DFT results

Task: estimate the r2SCAN+rVV10 result for Mgᵢ in ordered GeSe₀.₇₅S₀.₂₅ (P1̄) (atomically ordered alloy) (remark: the guest may have taken a host atom's site).
Answer: QTAIM charge of the Mg atom with the defect in the 0 charge state 1.63 e